Calculated properties

* amorphous Ga-Zn-O with Ga:Zn = 1:1, O atom (bonded to 1 Ga and 2 Zn at 1.84 to 1.96 Å) (the lower in coupling of 2 such), sample 5, generated by quenching, no defect introduced: DFT (r2SCAN) (remark: such values missed their lab check; a learned potential made the glass) electric quadrupole coupling constant C_Q of the O-17 nucleus 4.91 MHz, quadrupolar asymmetry 0.49
* amorphous In-Ga oxide (In:Ga = 2:1), O atom (bonded to 3 In and 1 Ga at 2.03 to 2.18 Å), defect-free, quenched sample 6: DFT (r2SCAN) (remark: such values missed their lab check; a learned potential made the glass) electric quadrupole coupling constant C_Q of the O-17 nucleus 3.17 MHz, quadrupolar asymmetry 0.36
* Si(111) slab bearing a single chemisorbed OH on every top-layer atom, band of the Si-O stretch of OH bonded to Si (4 modes per cell) at the reacting site after the step O-H* + MoO2Cl2 → O-MoO2Cl* + HCl, slab model with a cell area of 1.2 nm²: rev-vdW-DF2 (remark: not checked against measurements; an idealized termination; the product may have lower forms) per-cell infrared absorption intensity for light polarized normal to the surface 47 km/mol
* InSb (F-43m) with Be on 6.25% of the In sites (9.0×10²⁰ cm⁻³), periodic array of neutral dopants, at the undoped r2SCAN+rVV10 lattice, no spin-orbit coupling: LAK on r²SCAN geometries (remark: the same calculation in HSE06 missed its lab check) Burstein–Moss shift of the undoped host at the same hole concentration in the rigid-band approximation 0.600 eV, optical effective mass m*_opt (undoped host, rigid bands, same hole concentration) 0.405 m_e, unscreened plasma frequency ħω_p (rigid-band model of the undoped host, same hole density) 1.75 eV
* amorphous HfO2, reaction Hf-O + H2S → Hf-SH + H-O of one molecule with one Hf-O bond, at one 2.08 Å bond picked for a low transition state and for a low product, with the attacked Hf bonded to 6 O, and the leaving O to 3 Hf at angles of 106° and 147° to the bond: r²SCAN+rVV10 (remark: a learned potential made the glass; other bonds change too; the highest of 2 saddles; the attacked bond doesn't fully break; a higher saddle may lie on the way) zero-point energy correction to the transition-state energy relative to the free gas and the empty glass 0.18 eV
* wurtzite AlN with 8.33% Y on the cation sublattice, (0001) epitaxial film, biaxial strain of -2%, alloy modelled by one Al₄₄Y₄N₄₈ SQS, spatially uniform P reversal passing through hexagonal BN-like layers: r²SCAN+rVV10 spontaneous polarisation along c, taken as half the switched charge 137.2 μC/cm2, mean anion shift relative to the cation sublattice 1.241 angstrom, effective anion charge averaged over the switching path -2.93 e
* Ru(acac)2(CO)₂* → Ru(CH₃C(O)CHC(CH₂)O)(acac)(CO)₂* + H* step on Ru(0001) with 3.8 NH per 100 Å² preadsorbed, 1.59 nm² cell, acac: acetylacetonate: RPBE//rev-vdW-DF2 (remark: the reactant is unbound in this method, so this means little) forward barrier E_a,fwd, referenced to the adsorbed reactant 0.21 eV
* gas-phase dissociative electron attachment e⁻ + CoCp(PF3) → CoCp + PF3⁻: ωB97M-V//ωB97X-D3(BJ) (remark: not checked against measurements) thermochemical threshold at 0 K 2.03 eV
* α-quartz GeO2 (P3121), Si on Ge's site next to Si on Ge's site, charge 0, C1 symmetry, local vibrational mode: the highest of 16: HSE06 at r²SCAN's lattice (remark: its lab check passed, but had no case like this) ν_harm 1108 cm-1
* O₂ as a molecular interstitial in an amorphous oxide with cation composition In:Zn = 1:5, mean across sites adjacent to voids: DFT (r2SCAN) (remark: a learned potential made the glass; not checked against measurements, and a related check on crystals missed) (0/-2) thermodynamic transition level below the conduction band edge 0.40 eV
* amorphous In-Ga-O with In:Ga = 1:1, O atom (bonded to 2 In and 1 Ga; 2.90 Å from the defect) at an O vacancy holding one H (charge +1; as H on metal; the missing O was bonded to 2 In and 2 Ga; nearest metals Ga at 2.1 Å, In at 2.2 Å, Ga at 2.4 Å, In at 2.9 Å and In at 3.4 Å): DFT (r2SCAN) (remark: such values missed their lab check; a learned potential made the glass; the structure isn't a minimum in HSE06) electric quadrupole coupling constant C_Q of the O-17 nucleus 5.82 MHz, quadrupolar asymmetry 0.40
* bare wurtzite ZnO(101̄0) surface, N atom (in C6H14N; bonded to 2 C, and to 2 Zn of the surface) of the adsorbed product of the step SiH3* → SiH2* + H* (earlier: SiH3(NiPr2) dissociates at its bond to NiPr2), surface coverage 0.75 nm⁻²: r²SCAN on r²SCAN+rVV10 geometries (remark: the product may have lower forms) initial-state Bader charge of N (no core hole) -1.16 e, net Bader charge of the core-ionized nitrogen atom, core-hole charge included -1.16 e, adsorbate's uptake of Bader electrons in response to core ionisation (overstates the charge transfer) 0.38